Computed values

When co-substituted antipolar Pbca-HfO2 with Y at a cation fraction of 3.12% and F at an anion fraction of 1.56% (stress-free, one quasi-random Hf31YO63F cell) is calculated with r2SCAN+rVV10, the F effective coordination number is 3.0 and the mean bond distance of F to its bonded neighbours is 2.207 Å.